{"formula": "elementary step CHC* → C2* + H* on F-covered Ru(0001) with 11.8 preadsorbed F atoms per nm²", "case": "slab cell with a surface area of 1.02 nm²", "xc": "harmonic transition-state theory on optB88-vdW//rev-vdW-DF2", "remark": "the same calculation in rev-vdW-DF2 missed its lab check on clean surfaces' barriers; the layer rearranges into a higher form than its reference, and a lower one may exist", "log10 k_fwd (s⁻¹) at 200 °C": -6.7, "log10 k_fwd (s⁻¹) at 300 °C": -3.2, "log10 k_fwd (s⁻¹) at 400 °C": -0.8, "lg(k_rev/s⁻¹) at 300 °C, site-normalised, unit coverages": 10.2}
{"formula": "CHCC(ads) → CH(ads) + C2(ads) on Mo(110)", "xc": "harmonic transition-state theory on optB88-vdW//rev-vdW-DF2", "remark": "the same calculation in rev-vdW-DF2 missed its lab check on barriers", "log10 k_fwd (s⁻¹) at 200 °C": 8.4, "log10 k_fwd (s⁻¹) at 300 °C": 9.2, "log10 k_fwd (s⁻¹) at 400 °C": 9.8, "lg(k_rev/s⁻¹) at 300 °C, site-normalised, unit coverages": 1.0}
{"formula": "dissociation of adsorbed HCO into adsorbed CH and O on Rh(111)", "xc": "harmonic transition-state theory on rev-vdW-DF2", "remark": "this method missed its lab check on barriers", "log10 k_fwd (s⁻¹) at 200 °C": -0.4, "log10 k_fwd (s⁻¹) at 300 °C": 1.9, "log10 k_fwd (s⁻¹) at 400 °C": 3.5, "lg(k_rev/s⁻¹) at 300 °C, site-normalised, unit coverages": -1.5}
{"formula": "dissociation of adsorbed Ir(CH2CHCHCH2) into Ir* and CH2CHCHCH2* on Ir(111)", "xc": "harmonic transition-state theory on RPBE//rev-vdW-DF2", "log10 k_fwd (s⁻¹) at 200 °C": -6.0, "log10 k_fwd (s⁻¹) at 300 °C": -3.0, "log10 k_fwd (s⁻¹) at 400 °C": -0.9, "lg(k_rev/s⁻¹) at 300 °C, site-normalised, unit coverages": 7.2}